Calculated properties

SrLa5Bi6 (C2/m, no. 12) was studied in r2SCAN+rVV10, with independent particles, where its Im(ñ) of the film at 193 nm equals 2.23, its real part of the film's complex refractive index at 193 nm equals 1.23 and its layer thickness d (OD = 3, λ = 193 nm) equals 50 nm.

monoclinic hafnium oxide (P21/c, no. 14) was studied in r2SCAN+U, where its net spin moment equals 0.00 Bohr magnetons per atom.

Cu2ZnSiTeSe3 (P1) (temperature: 600, bands: hse06, carriers: electrons, doping: 19) was studied in strained cells' levels (r2SCAN, without spin-orbit coupling), where its electron deformation potential equals 6.0 eV.

Within DFT-r2SCAN, the (1 1 0) facet of HoB6 (holmium hexaboride) (Pm-3m, no. 221) is found to have a work function φ of 3.91 eV. As measured, HoB6 (Pm-3m) has a work function of 3.42 eV (thermionic).